Formula & Space group & Theory & Result \\
\hline
Cs2U3MoO12 & R-3m & r2SCAN+U & average Bader volume of Cs 40.7 Å³; average Bader volume of U 14.3 Å³; average Bader volume of Mo 10.4 Å³; average Bader volume of O 16.3 Å³ \\
Li2CrCl4 & C2/m & r2SCAN+U & average QTAIM charge of Li 0.92 e; average QTAIM charge of Cr 1.37 e; average QTAIM charge of Cl -0.80 e \\
SrCeAgSe2S & Cmcm & r2SCAN+rVV10 & Se-site V_zz 11.8 ×10²¹ V/m²; (V_xx − V_yy)/V_zz at the Se site 0.07; S-site V_zz -5.05 ×10²¹ V/m²; (V_xx − V_yy)/V_zz at the S site 0.94; absolute value of eQV_zz/h at the sulfur nucleus 8.47 MHz; S NQR frequency ν_NQR (highest line) 4.82 MHz \\
H2ICl2 & C2/c & r2SCAN+rVV10 & average QTAIM charge of H 0.36 e; average QTAIM charge of I 0.02 e; average QTAIM charge of Cl -0.37 e \\
monoclinic Na3YCl6 & P21/c & r2SCAN+rVV10 & band-gap shift per unit pressure -12.9 meV/GPa; calculated volume deformation potential of the band gap a_V 0.31 eV; calculated a_V (lowest direct gap) 0.61 eV; bulk modulus −V(∂P/∂V) 24.4 GPa \\
Li2SrGeTe4 & I-42m & r2SCAN+rVV10 & m* of holes parallel to the (001) plane 0.41 m₀; c-axis hole mass m_h,c 1.1 m₀ \\
KAlP & C2/m & DFT (r2SCAN) & average Bader volume of K 20.7 Å³; average Bader volume of Al 13.8 Å³; average Bader volume of P 37.4 Å³ \\
Ta14Al & P42/mnm & DFT (r2SCAN) & Fermi-level density of states 0.70 per eV per atom \\
Ta2PtS5 & Cmcm & r2SCAN+rVV10 & calculated bandgap 0.00 eV \\
CsRb3K2Sb2 & P3m1 & r2SCAN+rVV10 & shortest K–Sb distance 3.55 Å; shortest Rb–Sb distance 3.75 Å; shortest Cs–Rb distance 3.77 Å; Rb–Rb nearest-neighbor distance 3.78 Å \\
Ba7Zr(BO3)6 & R-3 & DFT (r2SCAN) & single-crystal elastic constant C11 87.5 GPa; single-crystal elastic constant C12 28.7 GPa; single-crystal elastic constant C13 45.1 GPa; single-crystal elastic constant C33 125 GPa; single-crystal elastic constant C44 31.5 GPa; single-crystal elastic constant C14 -3.1 GPa \\
Zr2Mo3Si4 & Pnma & DFT (r2SCAN) & Si–Si nearest-neighbor distance 2.47 Å; shortest Mo–Si distance 2.48 Å; shortest Zr–Si distance 2.73 Å \\
In & P63/mmc & DFT (r2SCAN) & ε_2^inter(3 eV) 3.5; ε_2^inter(5 eV) 0.84 \\
Ni2V2O7 & P21/c & r2SCAN+U & ratio of bulk to shear moduli (K/G) 1.99; P-wave velocity V_P 6.64 km s⁻¹; transverse sound velocity 3.64 km s⁻¹; average speed of sound 4.06 km s⁻¹; Debye temperature (Θ_D) 538 K; minimum lattice thermal conductivity 1.5 W/m-K \\
Rh4GaSi3 & R3 & DFT (r2SCAN) & single-crystal elastic constant C15 -4.3 GPa \\
Ba2AgBiO6 & C2/m & DFT (r2SCAN) & Ag 4d orbital occupancy per atom 9.1; Ag 4d-band center vs. VBM (occupied states) -3.76 eV; Ba 5p orbital occupancy per atom 5.9; Ba 5p-band center vs. VBM (occupied states) -10.30 eV; Bi 6s orbital occupancy per atom 1.0; Bi 6s-band center vs. VBM (occupied states) -8.68 eV \\
AgZnPO4 & P21 & DFT (r2SCAN) & conduction-band effective mass 0.45 m₀ \\
UAl & Pmma & DFT (r2SCAN) & abs. cross section per particle volume (small sphere in water, 400–700 nm) 8.9 μm²/μm³; abs. cross section per particle volume (small sphere in water, 700–1350 nm) 3.1 μm²/μm³ \\
SrCa2AsN & P4/mmm & DFT (r2SCAN) & average QTAIM charge of Sr 1.37 e; average QTAIM charge of Ca 1.40 e; average QTAIM charge of As -2.12 e; average QTAIM charge of N -2.05 e \\
Na3UTi2S6 & C2/m & DFT (r2SCAN) & atomic volume 20.1 Å^3/atom \\
BaSn2F6 & C2/c & r2SCAN shifted to the HSE06 gap & long-wavelength refractive index 1.71; high-frequency dielectric constant 2.93; n at 589 nm 1.75; optical anisotropy Δn in the long-wavelength limit 0.049; birefringence (λ = 589 nm) 0.060; Abbe value 27 \\
Ca2Ag2Ga3 & C2/m & DFT (r2SCAN) & average Bader volume of Ca 14.7 Å³; average Bader volume of Ag 25.1 Å³; average Bader volume of Ga 22.4 Å³ \\
Ba7B4Se13 & C2/c & r2SCAN+rVV10 & single-crystal elastic constant C11 61.4 GPa; single-crystal elastic constant C12 19.2 GPa; single-crystal elastic constant C13 19.5 GPa; single-crystal elastic constant C22 56.0 GPa; single-crystal elastic constant C23 19.8 GPa; single-crystal elastic constant C33 64.7 GPa \\
C9H6N2O3 & P21/c & hybrid DFT (HSE06) & calculated E_g^dir 3.05 eV; calculated electronic band gap E_g with SOC included 3.02 eV \\